Simulation summary

N diffusion along the Σ11 (113)[1-10] symmetric tilt grain boundary in fcc Ir / r²SCAN (remark: this method missed its lab check) / ΔE_seg (reference: most stable solute site in bulk Ir, negative = segregation favored): -0.50 eV
B diffusion along the Ir(111)/N-terminated TiN(111) coincidence interface, periodic interface cell with 16:13 surface cells, 13.9° between the lattices, TiN strain 0.8% × 0.8% / GGA-PBEsol (remark: the same calculation in r2SCAN missed its lab check; an idealized interface) / ΔE_seg (reference: most stable solute site in bulk Ir, negative = segregation favored): -1.53 eV
C diffusion along the coherent interface of Ir(111) with Ru(0001), matched at 1:1 surface cells, rotated by 0°, Ru strained by 0.5% and 0.5% / r²SCAN (remark: this method missed its lab check; an idealized interface) / ΔE_seg (reference: most stable solute site in bulk Ir, negative = segregation favored): -0.50 eV